Simulation summary

| Compound | Case | Functional | Remark | Reaction barrier from the adsorbed state [eV] |
|---|---|---|---|---|
| clean TiN(100) | reaction Ru(tmm)(CO)3 → Ru(tmm)(CO)2* + CO* (Ru(tmm)(CO)3 = tricarbonyl(trimethylenemethane)ruthenium) at a full inhibitor layer of ethanethiol (bound by EtSH → C2H5S* + ½ H2; 5.0 per nm²), 1.78 nm² cell | r²SCAN+rVV10 | not checked against measurements; a higher saddle may lie on the way; from a constrained structure, not a true saddle; its electronic state is in doubt | 1.86 |